PBE predicts that the PtSi₂Ti(100) surface in Pmn2₁ (thickness t = 5.3 Å) has a nearest-neighbor distance averaged over all atoms of 2.477 Å, a slab thickness d between the centres of the outermost atoms of 3.819 Å and a minimum distance between any two atoms of 2.394 Å.

PBE+D3(BJ) predicts that a 2D sheet of BiSbSe₂Te in R3m (3-layer-thick film) has a nearest-neighbor distance averaged over all atoms of 2.901 Å, a distance between the outermost atomic planes of 26.46 Å and a mean interlayer d-spacing of 9.623 Å.

PBE predicts that the (0001) surface of C40 NbSi2 in P6422 (4.4 Å film) has a nearest-neighbor distance averaged over all atoms of 2.587 Å, a slab thickness d between the centres of the outermost atoms of 2.307 Å and a minimum distance between any two atoms of 2.587 Å.

PBEsol gives the (11-20) surface of CaPbS2 in R-3m (6.1 Å film) a nearest-neighbor distance averaged over all atoms of 2.788 Å, a slab thickness d between the centres of the outermost atoms of 3.957 Å and a minimum distance between any two atoms of 2.758 Å.

PBE+D3(BJ) predicts that a sheet of Nb3Cl8 in P-3m1 (1 layer) has a nearest-neighbor distance averaged over all atoms of 2.476 Å, a distance between the outermost atomic planes of 3.480 Å and a lattice parameter along the a axis of 6.719 Å.

PBEsol gives a 2D sheet of NbS₈TaW₂ a nearest-neighbor distance averaged over all atoms of 2.413 Å, a distance between the outermost atomic planes of 3.129 Å, a lattice parameter along the a axis of 6.463 Å, a cell parameter along the b axis of 11.21 Å, an average bond length from Nb to its 6 closest atoms of 2.447 Å and an average bond length from Ta to its 6 closest atoms of 2.442 Å.

PBEsol gives a (110) film of Co2GaAl (about 8 Å thick, with In for the outermost Al) a nearest-neighbor distance averaged over all atoms of 2.425 Å, a distance between the outermost atomic planes of 7.017 Å and a shortest interatomic distance between a substituted site and the remainder of the film of 2.570 Å.

PBEsol gives the LaNi₂Si₂(100) surface in I4/mmm (thickness t = 8.2 Å) a nearest-neighbor distance averaged over all atoms of 2.402 Å, a slab thickness d between the centres of the outermost atoms of 6.203 Å and a minimum distance between any two atoms of 2.235 Å.

PBE predicts that the As₃Ga₂In(100) surface in I4̄m2 (thickness t = 4.2 Å) has a nearest-neighbor distance averaged over all atoms of 2.478 Å, a slab thickness d between the centres of the outermost atoms of 3.611 Å and a minimum distance between any two atoms of 2.436 Å.

PBE predicts that the As₂Na₂Pd(100) surface in Cmcm (thickness t = 12.0 Å) has a nearest-neighbor distance averaged over all atoms of 2.684 Å, a slab thickness d between the centres of the outermost atoms of 10.81 Å and a minimum distance between any two atoms of 2.457 Å.

PBEsol gives the BiIn(101̄0) surface in P6₃/mmc (thickness t = 14.4 Å) a nearest-neighbor distance averaged over all atoms of 3.111 Å, a slab thickness d between the centres of the outermost atoms of 12.68 Å and a minimum distance between any two atoms of 3.064 Å.

LDA predicts that the AgTi₂(001) surface in I4/mmm (thickness t = 5.9 Å) has a nearest-neighbor distance averaged over all atoms of 2.802 Å, a slab thickness d between the centres of the outermost atoms of 3.890 Å and a minimum distance between any two atoms of 2.802 Å.